Simulation summary

HSE06 on r²SCAN geometries predicts that an In atom (bonded to 5 O; 1.83 Å from the defect) at an O vacancy (charge +2; the missing O was bonded to 3 In and 1 Zn; nearest metals In at 1.8 Å, Zn at 2.2 Å, In at 2.4 Å, In at 2.6 Å and Zn at 3.3 Å) in InGaZnO$_{4}$ quenched into the amorphous state at 270 K ps⁻¹ (remark: such values missed their lab check, which had only other elements; a learned potential made the glass; includes a lasting rearrangement of the glass) has a ¹¹⁵In quadrupolar coupling constant C_Q of 229 MHz.